Q: What does r2SCAN meta-GGA give for RbSeO2Cl (P21/m)?
A: The hole effective mass at 2 degrees from the crystallographic a direction is 0.38 m_0, the hole effective mass at 2° from the normal to the ab plane is 11 m_0 and the m<sub>h</sub>* (∥ b) is 18 m_0.

Task: estimate the r²SCAN+rVV10 result for GeVTe<sub>6</sub> (C2/m, #12).
Answer: effective hole mass along the crystallographic c axis 0.12 m_0, m<sub>h</sub>* (∥ b) 0.25 m_0 and hole effective mass along a* 4.9 m_0

Q: What does r2SCAN meta-GGA give for Na<sub>2</sub>ErSbS<sub>4</sub> (P2/m, #10)?
A: The hole effective mass at 5 degrees from the crystallographic a direction is 0.27 m_0, the m<sub>h</sub>* (∥ b) is 1.5 m_0 and the hole effective mass at 5° from the normal to the ab plane is 1.8 m_0.

Experimentally, Bi2Te3 (R-3m) has a hole mass of 0.2 m_e (300 K) and a hole mass of 0.09 m_e (in the basal plane, cyclotron mass, B parallel to c).
Task: estimate the r²SCAN+rVV10 result for bismuth telluride (Bi<sub>2</sub>Te<sub>3</sub>) (Pnma, #62).
Answer: effective hole mass along the crystallographic c axis 0.46 m_0, a-axis hole mass m<sub>h</sub>,a 0.96 m_0 and m<sub>h</sub>* (∥ b) 1.5 m_0

Q: What does r²SCAN+rVV10 give for Mn(C4H4N2)2(SeCN)2 (C2/m)?
A: The hole effective mass at 19° from the normal to the ab plane is 2.3 m_0.

Task: estimate the r²SCAN+rVV10 result for thallium tin bromide (TlSn<sub>2</sub>Br<sub>5</sub>) (I4/mcm, #140).
Answer: m<sub>h</sub> (∥ ab) 1.7 m_0 and effective hole mass along the crystallographic c axis 1.5 m_0

Q: What does r²SCAN+U give for Li<sub>3</sub>Ni(CO<sub>3</sub>)(PO<sub>4</sub>) (P2<sub>1</sub>/m, #11)?
A: The m<sub>h</sub>* (∥ b) is 7.5 m_0, the m*<sub>h</sub> (16° off [101]) is 44 m_0 and the m*<sub>h</sub> (13° off [10−1]) is 49 m_0.

Task: estimate the r²SCAN+rVV10 result for KGaPo<sub>2</sub> (I4/mcm, #140).
Answer: m<sub>h</sub> (∥ ab) 0.47 m_0 and effective hole mass along the crystallographic c axis 0.86 m_0

Task: estimate the r²SCAN+rVV10 result for UPb$_2$Rb$_2$Se$_6$ (C2/m).
Answer: m<sub>h</sub>* (∥ b) 0.73 m_0, a-axis hole mass m<sub>h</sub>,a 0.81 m_0 and hole effective mass perpendicular to the ab plane 15 m_0

Task: estimate the r2SCAN meta-GGA result for cesium rubidium osmium oxide (CsRb<sub>3</sub>Os<sub>2</sub>O<sub>8</sub>) (P-3m1, #164).
Answer: m<sub>h</sub> (∥ ab) 15 m_0

Task: estimate the r²SCAN+rVV10 result for protactinium bromide (PaBr<sub>5</sub>) (P2<sub>1</sub>/c, #14).
Answer: hole effective mass at 11 degrees from the crystallographic a direction 1.7 m_0, hole effective mass at 11° from the normal to the ab plane 8.5 m_0 and m<sub>h</sub>* (∥ b) 10 m_0

Q: What does r2SCAN meta-GGA give for Na<sub>2</sub>PO<sub>2</sub>N (Cmc2<sub>1</sub>, #36)?
A: The effective hole mass along the crystallographic c axis is 4.2 m_0 and the m<sub>h</sub>* (∥ b) is 7.4 m_0.